DFT results

## AsNZr2, slab model of the (110) surface, roughly 8 Å in thickness, a {100} face of the cubic parent, outermost arsenic substituted with phosphorus
rev-vdW-DF2 results
work function: 3.56 eV

## Bi4Ca2MgZn [I-4m2, tetragonal], neutral interstitial oxygen atom (O_i), supercell size: 32 atoms
r2SCAN+rVV10 results
density of states N(E) averaged over approximately E_F ± 0.4 eV: 0.171 states/eV per atom